Computed values

We ran r²SCAN+rVV10 on the band of the symmetric Mo-Cl stretch of Cl bonded to Mo (one mode per cell) at the reacting site before the step N-MoCl4* + NH3 → N-MoCl3(NH2)* + HCl (earlier: MoCl5 binds at N-H and loses Cl as HCl; one surface proton had also moved) on β-Si₃N₄(0001) surface terminated with 6.0 NH₂ and 6.0 NH per nm² (1.5 nm² cell) (remark: not checked against measurements; less sure, as it couples to atoms that were held) and found that its IR intensity per cell from the dynamic dipole normal to the surface is 11 km/mol.
When the band of the Si-Cl stretch of Cl bonded to Si (mixed with the motion of the slab's own bonds; one mode per cell) at the reacting site after the step SiH3Cl(g) → SiH3* + Cl* (at two bonded surface atoms (bare Si and bare Si)) on Si(110) slab with H atoms on the remaining surface sites (1.3 nm² cell) is calculated with DFT (PBEsol) (remark: not checked against measurements; the product may have lower forms), the IR intensity per cell from the dynamic dipole normal to the surface is 1.1 km/mol.
When the band of the Si-O stretch of OH bonded to Hf and Si (mixed with the motion of the slab's own bonds; one mode per cell) at the reacting site after the step Hf-O-H* + ZrCl4 → Hf-O-ZrCl3* + HCl (earlier: HfCl4 binds at O-H and loses Cl as HCl, then H2O replaces the grafted group's Cl with OH, releasing HCl (three times)) on (101)-oriented alpha-cristobalite SiO₂ with 4.9 Q3 Si-OH surface sites per nm² (1.6 nm² cell) is calculated with DFT (PBEsol) (remark: not checked against measurements; the product may have lower forms; less sure, as it couples to atoms that were held), the IR intensity per cell from the dynamic dipole normal to the surface is 0.7 km/mol.